Computed values

Task: estimate the r²SCAN result for an O atom (bonded to 2 Ga and 1 Zn; 2.82 Å from the defect) at an O vacancy (charge +2; the missing O was bonded to 2 Ga and 1 Zn; nearest metals Ga at 2.2 Å, Zn at 2.3 Å, Ga at 2.6 Å, Zn at 3.0 Å and Ga at 3.3 Å) in InGaZnO4 in a low-density amorphous state at 5.24 g/cm³ (remark: not checked against measurements; a learned potential made the glass; the structure isn't a minimum in HSE06; includes a lasting rearrangement of the glass; without the cell's charged background, about 0.2 eV higher per unit of positive charge; with the core hole its sign may differ).
Answer: initial-state O 1s core-level binding energy shift relative to the O average in the defect-free film 0.08 eV and ΔEB(O 1s, initial state) with respect to the same site in the defect-free cell -0.27 eV